ScBiO2Se [Cmcm] by DFT-PBE (remark: doubtful: it includes the strain energy of another functional's geometry) → energy of mixing from Bi2O2Se and Sc2O2Se in the I4/mmm structure 32.78 meV/atom